Calculations on monoclinic InGa2As3 (Cm) with PBE yield a density of 5.160 g/cm³, a mean distance to the nearest neighbour of 2.519 Å, a lattice constant a of 15.51 Å, a lattice constant b of 4.156 Å, a lattice constant c of 9.946 Å and a β of the conventional cell of 105.9 °.

Calculations on hexagonal Ag2B3 (P63/mmc) with PBE yield a density of 6.959 g/cm³, a mean distance to the nearest neighbour of 2.083 Å, a lattice constant a of 2.987 Å, a lattice constant c of 15.33 Å and a mean distance from the Ag site to its 7 nearest neighbours of 2.532 Å.

With r2SCAN, we obtain for rhombohedral HfZrC2 (R-3m) a density of 9.558 g/cm³, a mean distance to the nearest neighbour of 2.330 Å, a lattice constant a of 3.304 Å, a lattice constant c of 16.19 Å and a mean distance from the Zr site to its 6 nearest neighbours of 2.350 Å.

Calculations on monoclinic Zn2Hg2SeTe3 (Cm) with PBE yield a density of 6.531 g/cm³, a mean distance to the nearest neighbour of 2.675 Å, a lattice constant a of 16.63 Å, a lattice constant b of 4.454 Å, a lattice constant c of 7.693 Å and a β of the conventional cell of 117.5 °.